[r2SCAN+rVV10] Mo2TiS3Se3 (P3m1), at the lattice parameters of Hf2TiS3Se3: calculated band gap = 0.00 eV